First-principles data

## CaIn2SnO6 in R3
r²SCAN results
E_above_hull: 35 meV/atom
atomization energy per atom: 4.86 eV atom⁻¹
density ρ: 6.18 g/cm^3
formation energy with SOC: -2.136 eV atom⁻¹

## ScWB2 in P2/c
r²SCAN results
DOS at the Fermi level: 0.30 per eV per atom

## Mg2Au8Ge in Immm
r²SCAN results
density of states at the Fermi level with spin-orbit coupling: 0.29 per eV per atom

## Mn5SiP2 in Immm
r²SCAN results
absorptive part of the interband relative permittivity at 3 eV: 12
absorptive part of the interband relative permittivity at 5 eV: 8.5

## Sc5Rh6Sn in Immm
r²SCAN results
3d orbital population per Sc atom (occupied states): 1.8
band center ε_3d − EF of occupied Sc states: -2.87 eV
4d orbital population per Rh atom (occupied states): 8.4
band center ε_4d − EF of occupied Rh states: -3.03 eV
5s orbital population per Sn atom (occupied states): 1.3
band center ε_5s − EF of occupied Sn states: -8.82 eV

## RbAg4Cl7 in Immm
HSE results
calculated band gap: 0.0 eV

## C4H8N6O2 in P21/c
r²SCAN+rVV10 results
hole mass 19° off [10−1]: 3.0 m0
hole effective mass at 35° from the normal to the bc plane: 4.3 m0
hole effective mass along b: 15 m0

## B1 potassium hydride
HSE results
calculated band gap: 4.5 eV